gas-phase ion-pair formation e⁻ + SnMe3(SMe) → SnMe2(SMe)⁺ + CH3⁻ + e⁻ by r2SCAN-D4//ωB97X-D3(BJ) (remark: not checked against measurements) → thermochemical threshold energy at 0 K 9.08 eV
the gas-phase reaction iPr-dad → CH3CH(CH3)NCHCHNCHCH3 + CH3, iPr-dad: 1,4-diisopropyl-1,4-diazabutadiene by PBE0-D3(BJ) → reaction enthalpy at 298 K 274.2 kJ/mol, reaction entropy at 298 K and 1 bar 181 J/(mol K)
diamond cubic elemental silicon, complex of a substitutional gallium dopant and a substitutional tin dopant (GaSi–SnSi), charge 0, spin 1/2, about C3v symmetry, nucleus: Sn with 3 Si at 2.53 Å and 1 Ga at 2.66 Å, part of the defect and with the most spin by DD-PBE0 on HSE06 geometries (remark: probably depends on the cell's size; the isotropic part lacks core polarization) → isotropic ¹¹⁹Sn hyperfine coupling a -125 MHz, axial ¹¹⁹Sn hyperfine coupling b (A∥ = a + 2b) -174 MHz
SiH2N(C(CH3)(NCH3))(CH3)/Si-terminated CoSi2(111) by rev-vdW-DF2 → longest Si-H bond length within the adsorbate 1.51 Å
adsorbed SiHCl on Si-terminated TaSi2(10-12) by r2SCAN+rVV10//rev-vdW-DF2 (remark: the same calculation in rev-vdW-DF2 missed its lab check) → formation energy (against SiH4(g), HCl(g) and H2(g)) -1.72 eV
the reaction Al(CH3CH(CH2)CH3)(Cp)* → Al(Cp)* + CH3CH(CH2)CH3* on Al-terminated γ-TiAl(110) by rev-vdW-DF2 (remark: this method puts whole depositions too far uphill) → reaction energy (each species adsorbed separately) 0.00 eV
SiMeCl3 adsorbed on fluorinated monoclinic HfO2(-111), with 18.3 F per nm², adsorbed without dissociation, 0.76/nm² by r2SCAN+rVV10 (remark: not checked against measurements; the surface is metastable, as it has a lower form) → adsorption energy (negative if bound) -0.53 eV
an adlayer of CN on Al/Sc-terminated Al3Sc(111), 1.16 nm² cell by rev-vdW-DF2 (remark: lies above a mixture of thinner and denser layers in rev-vdW-DF2) → work function (3.4 per nm²) 4.96 eV